DFT results

Compound & Case & Functional & Remark & Result \\
\hline
amorphous Si3N4 with 4.3 NH2 and 4.3 NH per nm² & reaction [C5H7O2]* + Ru(C6H6)(chd) → [C5H7O2]Ru(C6H6)* + chd (Ru(C6H6)(chd) = (benzene)(1,3-cyclohexadiene)ruthenium) at a full inhibitor layer of acetylacetone (enol) (bound by Hacac + NH2* → C5H7O2* + NH3; 3.4 per nm²), 1.16 nm² cell & rev-vdW-DF2//r2SCAN+rVV10 & not checked against measurements; from a constrained structure, not a true saddle; its edge-sharing tetrahedra may be unusually reactive; one patch of a glass that a learned potential made; the products lie above the transition state; the slab has a lower form & TS energy relative to separated reactants 2.18 eV \\
Ru(0001) (clean surface) & reaction RuO4 → RuO3* + O* at a full inhibitor layer of trimethoxy(propyl)silane (bound by Si(nPr)(OMe)3 → SiC6H15O3* + ½ H2; 1.9 per nm²), simulation cell cross-section 1.57 nm² & r2SCAN+rVV10 & not checked against measurements; a structure isn't fully relaxed; from a constrained structure, not a true saddle & TS energy relative to separated reactants -4.83 eV; shift of the transition-state energy by the inhibitor, inhibited less uninhibited surface, each at its best site 0.43 eV \\
pristine TiN(100) & reaction [Cl]* + Ru(EtCp)2 → EtCp* + [Cl]Ru(EtCp) (Ru(EtCp)2 = bis(ethylcyclopentadienyl)ruthenium) at a full inhibitor layer of dichlorodimethylsilane (bound by SiMe2Cl2 → SiC2H6Cl* + Cl*; 1.7 per nm²), less one molecule per cell,, simulation cell cross-section 1.78 nm² & optB88-vdW//r2SCAN+rVV10 & not checked against measurements & TS energy relative to separated reactants 0.71 eV; E$_{a}$ from the adsorbed state 2.21 eV; E(separated products) − E(separated reactants) 2.43 eV \\
amorphous SiO2 with 4.1 OH per nm² & reaction Ru(acac)2(CO)2 → Ru(acac)2(CO)* + CO (Ru(acac)2(CO)2 = bis(acetylacetonato)dicarbonylruthenium) at a full inhibitor layer of bis(dimethylamino)dimethylsilane (bound by SiMe2(NMe2)2 + H* → SiC4H12N* + C2H7N; 2.1 per nm²), less one molecule per cell,, 1.45 nm² cell & HSE06-D3(BJ)//r2SCAN+rVV10 & not checked against measurements; an unconfirmed saddle; one patch of a glass that a learned potential made; the reference layer relaxed to a lower form; the slab has a lower form & TS energy relative to separated reactants 1.12 eV; E$_{a}$ from the adsorbed state 2.31 eV; shift of the transition-state energy by the inhibitor, inhibited less uninhibited surface, each at its best site 0.59 eV \\
W(110) (clean surface) & reaction Mo(PhEt)2 → C16H19Mo* + H* (by C-H scission; Mo(PhEt)2 = bis(ethylbenzene)molybdenum) at a full inhibitor layer of ethanol (bound by EtOH → C2H5O* + ½ H2; 6.7 per nm²), less one molecule per cell,, simulation cell cross-section 1.48 nm² & optB88-vdW//r2SCAN+rVV10 & not checked against measurements; an unconfirmed saddle; the inhibitors move aside, over an unknown barrier; the reference layer relaxed to a lower form & TS energy relative to separated reactants 0.92 eV; E$_{a}$ from the adsorbed state 1.58 eV; shift of the transition-state energy by the inhibitor, inhibited less uninhibited surface, each at its best site 3.81 eV \\
Ta$_{2}$O$_{5}$ glass & reaction Ta-O + NH3 → Ta-NH2 + H-O of one molecule with one Ta-O bond, search over bonds of this kind, lowest result & rev-vdW-DF2 on r2SCAN+rVV10 geometries & barely checked against measurements; a learned potential made the glass; probably about 0.2 eV too low, to judge by coupled cluster on molecules; the search is unsure in glasses with a metal; the attacked bond doesn't fully break; includes a lasting rearrangement of the glass; a higher saddle may lie on the way & reaction barrier measured from the free molecule and the empty glass 0.17 eV \\
bare ($\bar{1}$11) surface of monoclinic HfO$_{2}$ & reaction Hf(NEtMe)4 → Hf(NEtMe)3* + NEtMe* (dissociative adsorption), periodic surface cell, 1.31 nm² & r2SCAN+rVV10 & this method missed its lab check on barriers; a higher saddle may lie on the way; a lower path may exist; crowded by its periodic images; the saddle covers only a later part of the step & transition state energy with respect to the isolated reactants -2.93 eV; E$_{a}$,rev 0.57 eV \\
hydroxylated m-ZrO$_{2}$($\bar{1}$11) with 4.5 × 10¹⁴ bridging OH/cm² & reaction MoCl5 → MoCl4* + Cl* at a full inhibitor layer of butylphosphonic acid (bound by BuPO3H2 + OH* → PC4H10O3* + H2O; 4.5 per nm²), less one molecule per cell,, simulation cell cross-section 1.33 nm² & r2SCAN+rVV10 & not checked against measurements; an unconfirmed saddle; the reference layer relaxed to a lower form & TS energy relative to separated reactants 0.80 eV; E$_{a}$ from the adsorbed state 1.48 eV; shift of the transition-state energy by the inhibitor, inhibited less uninhibited surface, each at its best site 3.73 eV \\
amorphous Al2O3 with 7.2 OH per nm² & reaction MoCl5 → MoCl4* + Cl* at a full inhibitor layer of acetic acid (bound by AcOH + OH* → C2H3O2* + H2O; 5.4 per nm²), less one molecule per cell,, 1.11 nm² cell & optB88-vdW//r2SCAN+rVV10 & not checked against measurements; a structure isn't fully relaxed; from a constrained structure, not a true saddle; one patch of a glass that a learned potential made; the reference layer relaxed to a lower form; the slab has a lower form & TS energy relative to separated reactants 1.25 eV; E$_{a}$ from the adsorbed state 2.56 eV; shift of the transition-state energy by the inhibitor, inhibited less uninhibited surface, each at its best site 2.83 eV \\
amorphous TiO$_{2}$ surface with an OH density of 4.1 nm⁻² & reaction O-[C3H9Si]* + Hf(NMe2)4 → O-Hf(NMe2)3* + [C3H9Si]NMe2 (Hf(NMe2)4 = tetrakis(dimethylamido)hafnium) at a full inhibitor layer of (dimethylamino)trimethylsilane (bound by SiMe3(NMe2) + H* → SiC3H9* + C2H7N; 3.4 per nm²), simulation cell cross-section 1.46 nm² & HSE06-D3(BJ)//r2SCAN+rVV10 & not checked against measurements; from a constrained structure, not a true saddle; one patch of a glass that a learned potential made & TS energy relative to separated reactants 0.85 eV; E$_{a}$ from the adsorbed state 1.56 eV \\
Mo(110) (clean surface) & reaction Hf(NMe2)4 → C8H23HfN4* + H* (by C-H scission; Hf(NMe2)4 = tetrakis(dimethylamido)hafnium) at a full inhibitor layer of butanethiol (bound by BuSH → C4H9S* + ½ H2; 5.9 per nm²), simulation cell cross-section 1.54 nm² & optB88-vdW//r2SCAN+rVV10 & not checked against measurements; from a constrained structure, not a true saddle; the inhibitors move aside, over an unknown barrier & TS energy relative to separated reactants 5.69 eV; E$_{a}$ from the adsorbed state 6.50 eV; shift of the transition-state energy by the inhibitor, inhibited less uninhibited surface, each at its best site 8.46 eV \\
Cu$_{2}$O(100) slab with 5.6 bridge-bonded OH per nm² (native Cu oxide model) & reaction Ru(EtCp)2 → C14H17Ru* + H* (by C-H scission, and then H2O leaves to the gas; Ru(EtCp)2 = bis(ethylcyclopentadienyl)ruthenium) at a full inhibitor layer of acetylacetone (enol) (bound by Hacac + OH* → C5H7O2* + H2O; 2.8 per nm²), less one molecule per cell,, simulation cell cross-section 1.43 nm² & r2SCAN+rVV10 & not checked against measurements & TS energy relative to separated reactants 0.65 eV; E$_{a}$ from the adsorbed state 1.57 eV; shift of the transition-state energy by the inhibitor, inhibited less uninhibited surface, each at its best site 0.13 eV; reaction energy from the separated reactants to the adsorbed products -0.51 eV; E(separated products) − E(separated reactants) -0.14 eV \\